First-principles data

Crystal  Case  Theory  Remark  Result
2H-tungsten(IV) selenide  Cr substitutional on W, in the growth that favours it most, with chemical potentials relative to the elements of -2.11 eV for Cr and -1.83 eV for W  r2SCAN+rVV10 with HSE06 band edges  not checked against measurements  formation energy at the VBM for charge state -1 1.99 eV; formation energy at the VBM for charge state -2 3.60 eV
hydrogenated amorphous carbon (a-C:H) with 36% H (modelled as C96H54)  one HF molecule, at one cell's lowest site, centred 2.1 Å from the nearest atom of the undisturbed glass, closest contact H to C 1.95 Å, at rest  r2SCAN+rVV10  the glass is a bond-switching model  highest harmonic vibrational wavenumber of the guest in the rigid glass 3370 cm^-1; 2nd largest harmonic wavenumber of the guest species with the host immobilized 640 cm^-1; 3rd highest harmonic frequency from the guest-only partial Hessian 470 cm^-1; harmonic wavenumber ν̃ of the 4th highest guest mode in a rigid glass matrix 210 cm^-1; harmonic wavenumber ν̃ of the 5th highest guest mode in a rigid glass matrix 160 cm^-1; harmonic wavenumber ν̃ of the 6th highest guest mode in a rigid glass matrix 80 cm^-1